{"compound": "tetragonal AgIn4Pt", "space_group": "P4/mmm", "method": "LDA", "DOS near E_F (about ±0.2 eV) [states/eV per atom]": 0.393}